Calculated properties

When Al₃IrNiPdZr₃ (No. 174) is calculated with r2SCAN, the DOS at EF with SOC is 0.33 per eV per atom.

We ran r2SCAN+rVV10 on Cl₆HgRb₄ (No. 167) and found that its average Bader volume per Rb atom is 27.5 Å³, its average Bader volume per Hg atom is 19.6 Å³ and its average Bader volume per Cl atom is 33.6 Å³.

We ran r2SCAN on CaRh2Ga5 (Immm) and found that its avg. Bader charge (Ca) is 1.41 e, its avg. Bader charge (Rh) is -1.10 e and its avg. Bader charge (Ga) is 0.16 e.

We ran r2SCAN on BiPt₉Sn₂ (No. 123) and found that its avg. Bader charge (Pt) is -0.39 e, its avg. Bader charge (Sn) is 1.25 e and its avg. Bader charge (Bi) is 1.03 e.